DFT results

PBE0@PBE run on Al2GeO6Sn (space group R3, no. 146) finished: calculated bandgap = 2.9 eV
DFT (PBEsol) run on AlIn2N8Sc5 (space group P2, no. 3), biaxial ε_∥ = -0.75%, (001) plane finished: calculated bandgap = 1.2 eV
GW (G0W0@PBE) run on TlGaSe2 (thallium gallium selenide) (space group I4/mcm, no. 140) finished: calculated bandgap = 0.8 eV [observed: TlGaSe2 (monoclinic, C2/c): band gap 1.95 eV (indirect)]
r2SCAN meta-GGA run on anti-CdCl2-type dicesium oxide finished: calculated bandgap = 1.3 eV [observed: band gap 2.0 eV (n-type)]